(111) γ-surface point halfway along 1/6[11-2] in a random fcc Cu0.917Ti0.083 alloy, segregation-free by RPBE on r2SCAN geometries (remark: not checked against measurements; a lower, probably false magnetic state was set aside) → generalized stacking fault energy (GSFE) 135 mJ/m²
(111) γ-surface point halfway along 1/6[11-2] in a random fcc Cu0.917Pt0.083 alloy, segregation-free by DFT (r2SCAN) (remark: not checked against measurements) → generalized stacking fault energy (GSFE) 185 mJ/m²
halfway point of the 1/2[1-11](110) slip path in a random bcc W0.5Mo0.5 alloy, segregation-free by RPBE on r2SCAN geometries (remark: not checked against measurements) → generalized stacking fault energy (GSFE) 1548 mJ/m²
midpoint of 1/3[1-100] slip on (0001) in random hcp Ru0.833W0.167, segregation-free by DFT (r2SCAN) (remark: not checked against measurements) → generalized stacking fault energy (GSFE) 812 mJ/m²